First-principles data

| Crystal | Space group | Case | Functional | Remark | Result |
|---|---|---|---|---|---|
| α-quartz SiO2 | P3221 | N substituting for O, charge +1, spin 1, about C1 symmetry, nucleus: O with 2 Si at 1.59 to 1.64 Å, 2.6 Å from the atom with the most spin | DD-PBE0 on HSE06 geometries | HSE06, which gave the structure, may spread the hole too far | isotropic ¹⁷O hyperfine coupling a -6.65 MHz; axial ¹⁷O hyperfine coupling b (A∥ = a + 2b) -4.40 MHz; quadrupole coupling eQVzz/h of ¹⁷O -5.22 MHz; net spin on the atom (in its Voronoi cell) 0.048 electrons |
| monoclinic HfO2 | - | Sn substituting for Hf, charge -1, spin 1/2, about C1 symmetry, nucleus: O with 3 Hf at 2.11 to 2.20 Å and 1 Sn at 2.37 Å, 2.37 Å from the atom with the most spin | r2SCAN on HSE06 geometries | this charge is never the stable one; in a test radical the isotropic part was over 25% off the all-electron value | isotropic ¹⁷O hyperfine coupling a -51.6 MHz; axial ¹⁷O hyperfine coupling b (A∥ = a + 2b) -7.12 MHz |